First-principles data

## RuSi in Pm-3m, stoichiometric composition
RPBE + transition-state theory with r²SCAN vibrations results
remark: the same calculation in r2SCAN missed its lab check on diffusion in compounds; a lower path may exist
Arrhenius activation energy at 300 °C of the net-transport (not tracer) diffusivity of whole formula units: 3.72 eV
log10 of the net-transport (not tracer) diffusivity of whole formula units in cm²/s at 100 °C: -48.9
log10 of the net-transport (not tracer) diffusivity of whole formula units in cm²/s at 300 °C: -31.4
log10 of the net-transport (not tracer) diffusivity of whole formula units in cm²/s at 400 °C: -26.6

## polar orthorhombic (Pca21) Hf0.25Zr0.75O2 with Ce on 3.12% of the cation sites, stress-free, one quasi-random Zr24Hf7CeO64 cell, lowest unconstrained path found for polarization reversal in 32 formula units
HSE06 on r²SCAN+rVV10 geometries results
theoretical band gap (at the transition state): 4.13 eV

## PtSi in Pnma, Al-for-Si substitution (Al_Si)
RPBE results
remark: not checked against measurements; the crystal distorts easily, so it may depend on the cell
formation energy relative to that of Al's most stable site (extreme Pt-rich limit, where a native defect costs no energy): 0.00 eV
formation energy relative to that of Al's most stable site (extreme Si-rich limit, where a native defect costs no energy): 0.00 eV
formation energy relative to that of Al's most stable site (chemical potentials midway between their two extremes): 0.00 eV

## zinc-blende SiGe, interstitial He atom (He_i), ordered phase of the alloy, lowest-energy point on the hopping path
HSE06 results
remark: a rival form or path lies close; not checked against measurements
relaxation volume (charge 0): 4.2 Å³

## gas-phase reaction Hf(MeCp)(OEt)3 → Hf(MeCp)(OEt)2 + OEt
ωB97M-V//PBE0-D3(BJ) results
remark: not checked against measurements
bond dissociation enthalpy at 298 K: 466.7 kJ/mol
Gibbs energy of reaction at 298 K and 1 bar: 407 kJ/mol
Gibbs energy of reaction at 500 K and 1 bar: 365 kJ/mol
Gibbs energy of reaction at 700 K and 1 bar: 323 kJ/mol

## interstitial O at the coincidence interface of Al3Sc(111) with two sheets of graphene, solute coverage of one atom per 0.87 nm², surface unit cells matched 3:16, relative rotation 30°, 1.8% and 1.8% strain on graphene
rev-vdW-DF2 results
remark: not checked against measurements; an idealized interface, with no sites tried inside the graphene
segregation energy from an interstitial site in bulk Al3Sc (negative if bound) (most stable site): -1.43 eV

## a-In–Ga–Zn–O with cation ratio In:Ga:Zn = 1:2:1, O atom (bonded to 2 In and 1 Ga; to 2 In and 2 Ga without the defect; 2.52 Å from the defect) at interstitial H (charge -1; as a hydroxyl; nearest metals Ga at 2.4 Å, In at 2.5 Å, Ga at 2.8 Å, Ga at 2.9 Å and In at 3.0 Å)
r²SCAN results
remark: such values missed their lab check; a learned potential made the glass; it may ionize in a larger cell; metals trap two of the electrons, and in HSE06 such forms are almost never as stable as charge +1; includes a lasting rearrangement of the glass
quadrupole coupling C_Q of ¹⁷O: 4.69 MHz
field-gradient asymmetry η: 0.47

## H-terminated Si(111) (initially one H per surface Si) with 5.2 H atoms per nm² replaced by Br, recoil ejection of SiBr from the surface, recoil: 16.42 eV to whole SiBr, direction: outward normal, Si-Si bonds to surface: 3, depth of group's Si below highest atom: 2.23 Å, cell: 1.15 nm², temperature: 0 K, one trajectory
r²SCAN molecular dynamics results
kinetic energy of the SiBr along the normal (at 82.49 fs): 6.60 eV
kinetic energy of the SiBr along the normal (at 95.69 fs): 6.01 eV

## process Si2H5(g) + e⁻ → SiH3SiH(g) + H⁺(g) + 2e⁻
B2GP-PLYP-D3(BJ)//ωB97X-D3(BJ) results
remark: not checked against measurements
thermochemical threshold energy at 0 K: 16.62 eV

## interstitial H in amorphous In-Zn oxide (In:Zn = 1:3), Fermi level at the conduction band minimum, against ½H2
DD-PBE0 results
remark: a learned potential made the glass; not checked against measurements
standard deviation over sites of the formation energy (charge +1): 0.19 eV

## TiC in Fm-3m, randomly distributed Cl_C substitutional defects, c = 5.8/100 per lattice site, or 12% relative to C sites only
PBEsol results
root-mean-square displacement of the atoms from their lattice sites: 0.14 Å
largest principal strain against the perfect crystal at equal volume (in any cell, uncertain by up to 2 points): 0.4 %

## first intermediate in the aqueous cleavage of the Ge-O bond of GeF3-OSiH3 (a cluster model of SiGe's oxide) by HF2⁻, 3 further explicit waters, etchant at 1 mol/L, associative path; at this point: adduct
ωB97M-V/SMD//B3LYP-D4 results
Ge-O Wiberg bond order (bond to the leaving group): 0.73
intrinsic atomic orbital charge on the central Ge: 1.91 e
intrinsic atomic orbital charge on the leaving O: -0.98 e